1. TiNi2Al [P6_3/mmc, No. 194], V_{Ti}×, 32-atom host supercell: HSE06 density of states within about 0.4 eV of the Fermi energy 0.526 states/eV per atom